Crystal & Symmetry & System & Functional & Remark & Result \\
\hline
YCo$_2$AlC & Cmcm & Cu-for-Co substitution (CuCo), 1 of 12 replaced & DFT-PBEsol & - & density of states within about 0.4 eV of the Fermi level 0.570 states/eV per atom \\
TiRu$_2$Ni & P4/mmm & - & DFT (LDA) & - & density of states within about 0.4 eV of the Fermi level 0.990 states/eV per atom \\
ZnGa$_3$Al$_{12}$ & P4/mmm & - & hybrid DFT (HSE06) & doubtful & density of states within about 0.4 eV of the Fermi level 0.378 states/eV per atom \\
Gd$_2$Pd$_4$SiGe$_3$ & Amm2 & - & DFT-PBEsol & - & density of states within about 0.4 eV of the Fermi level 0.691 states/eV per atom; spin polarisation near the Fermi level -26.69 %; shear modulus (Hill average) 44.25 GPa; Young's modulus (Hill average) 118.9 GPa; highest zone-centre vibration of the computed cell 357.3 cm⁻¹; largest spin moment on one atom 7.007 μB \\
HfTi4NbN6 & P4mm & - & rev-vdW-DF2 & - & density of states within about 0.4 eV of the Fermi level 0.411 states/eV per atom \\
2H-NbS$_2$ & - & - & vdW-DF-cx & - & density of states within about 0.4 eV of the Fermi level 0.716 states/eV per atom \\
Ba$_3$MgY$_3$Se$_8$ & R$\bar{3}$m & - & r2SCAN+SOC & - & density of states within about 0.4 eV of the Fermi level 0.217 states/eV per atom \\
Y$_2$RuNiGa$_4$ & Amm2 & neutral interstitial H atom ($\mathrm{H_{i}}$), supercell size: 32 atoms & optPBE-vdW & - & density of states within about 0.4 eV of the Fermi level 0.581 states/eV per atom \\